ordered AlAs0.5Sb0.5 (P-4m2) (uniaxially strained by -1% along [110]) was studied in GGA-PBE, where its lowest zone-centre optic mode frequency (negative when imaginary) equals 79.98 cm^-1. Within vdW-DF-cx, MoP (P-6m2) (-1% biaxial strain parallel to (10-10)) is found to have a lowest zone-centre optic mode frequency (negative when imaginary) of 418.3 cm^-1. Pb7Sn (P3m1) was studied in GGA-PBEsol, where its lowest zone-centre optic mode frequency (negative when imaginary) equals 10.38 cm^-1. ordered Ge0.25Si0.75 (P3m1) (+1.6% uniaxial deformation along [0001], cell otherwise fixed) was studied in GGA-PBEsol, where its lowest zone-centre optic mode frequency (negative when imaginary) equals 86.48 cm^-1. Within GGA-PBEsol, GaAlB2N4 (Amm2) (-1% uniaxial strain along [100]) is found to have a lowest zone-centre optic mode frequency (negative when imaginary) of 196.1 cm^-1, an average high-frequency dielectric constant of 5.159 and a polarization-averaged long-wavelength refractive index of 2.271. Within PET-OMat-S (machine-learned potential), ScPt2In3 (R3m) is found to have a lowest zone-centre optic mode frequency (negative when imaginary) of 54.80 cm^-1. MgGa2GeN4 (Pmm2) (-2% biaxial strain parallel to (001)) was studied in GGA-PBEsol, where its lowest zone-centre optic mode frequency (negative when imaginary) equals 130.2 cm^-1. CuSn5O6 (Cm) was studied in MACE-MPA-0 (machine-learned potential), where its lowest zone-centre optic mode frequency (negative when imaginary) equals 38.22 cm^-1. KSbO2 (R-3m) was studied in SevenNet-0 (machine-learned potential), where its lowest zone-centre optic mode frequency (negative when imaginary) equals -195.3 cm^-1. Within PET-OMAD-S+D3(BJ) (machine-learned potential), ScB4Al3N8 (Pm) is found to have a lowest zone-centre optic mode frequency (negative when imaginary) of 157.5 cm^-1. ordered Ca0.5Sr0.5HfO3 (Amm2) was studied in MACE-MPA-0 (machine-learned potential), where its lowest zone-centre optic mode frequency (negative when imaginary) equals -81.31 cm^-1. Within PBE+SOC, a sheet of Sc2Se2Te (+3.6% biaxial strain in its plane) is found to have a lowest zone-centre optic mode frequency (negative when imaginary) of 53.34 cm^-1. Within MACE-MPA-0+D3(BJ) (machine-learned potential), B4N3As (P-6m2) is found to have a lowest zone-centre optic mode frequency (negative when imaginary) of -635.6 cm^-1. Within GFN1-xTB (tight binding), Al3P2As (Imm2) is found to have a lowest zone-centre optic mode frequency (negative when imaginary) of 88.17 cm^-1. GeCO4 (F-43m) was studied in r²SCAN, where its lowest zone-centre optic mode frequency (negative when imaginary) equals -253.6 cm^-1. Within RPBE, TaMo7 (C2/m) is found to have a lowest zone-centre optic mode frequency (negative when imaginary) of 135.2 cm^-1. Within SevenNet-0 (machine-learned potential), Pb2HfRuO6 (I4mm) is found to have a lowest zone-centre optic mode frequency (negative when imaginary) of -66.35 cm^-1. Within GGA-PBE, ordered Cd0.5Zn0.5Se0.5Te0.5 (P3m1) is found to have a lowest zone-centre optic mode frequency (negative when imaginary) of 38.38 cm^-1. Within r²SCAN, Pb2TeS (R-3m) (-1.5% biaxial strain in the (0001) plane) is found to have a lowest zone-centre optic mode frequency (negative when imaginary) of 24.82 cm^-1. GeSi7 (Pm) (+2.4% uniaxial strain along [001], other dimensions held) was studied in r²SCAN, where its lowest zone-centre optic mode frequency (negative when imaginary) equals 92.12 cm^-1. Within PET-MAD-S 1.6 (machine-learned potential), Cu2PbGeS4 (I-4) (-1.2% biaxial strain parallel to (001)) is found to have a lowest zone-centre optic mode frequency (negative when imaginary) of 29.74 cm^-1. HfWSe5 (I4mm) was studied in PET-MAD-S 1.6 (machine-learned potential), where its lowest zone-centre optic mode frequency (negative when imaginary) equals -44.90 cm^-1. HfSnS4 (P-3m1) (+1.6% biaxial strain parallel to (0001)) was studied in optB88-vdW, where its lowest zone-centre optic mode frequency (negative when imaginary) equals 19.22 cm^-1. Within PET-OMat-S (machine-learned potential), Ti4Pt3RuSi8 (Pm) is found to have a lowest zone-centre optic mode frequency (negative when imaginary) of 59.95 cm^-1. ZnHgSTe (Pmm2) (+4.5% shear strain between [100] and [001]) was studied in r²SCAN, where its lowest zone-centre optic mode frequency (negative when imaginary) equals 31.89 cm^-1. Within PET-OMat-S (machine-learned potential), ScPtCdAl (F-43m) is found to have a lowest zone-centre optic mode frequency (negative when imaginary) of 93.19 cm^-1. Within SevenNet-l3i5 (machine-learned potential), Mg3Pb3S4Se2 (Cm) is found to have a lowest zone-centre optic mode frequency (negative when imaginary) of 31.07 cm^-1. Within GGA-PBE, B2 TiFe (under biaxial strain of +3.6% in the (001) plane, other dimensions fixed) is found to have a lowest zone-centre optic mode frequency (negative when imaginary) of 207.0 cm^-1. Within GGA-PBEsol, Al3GaN4 (Pm-3m) is found to have a lowest zone-centre optic mode frequency (negative when imaginary) of 226.6 cm^-1, an average high-frequency dielectric constant of 5.788, a polarization-averaged long-wavelength refractive index of 2.406 and an optical anisotropy Δn (ne − no) of 0.000. Within r2SCAN+D3(BJ), Ba2Si (Fm-3m) is found to have a lowest zone-centre optic mode frequency (negative when imaginary) of 79.22 cm^-1. cubic Ag2O (Pn-3m) (-1.5% biaxial strain in the (001) plane) was studied in BLYP, where its lowest zone-centre optic mode frequency (negative when imaginary) equals 24.27 cm^-1. Within r²SCAN, Ti2InC (P63/mmc) (P = 12 GPa) is found to have a lowest zone-centre optic mode frequency (negative when imaginary) of 77.01 cm^-1.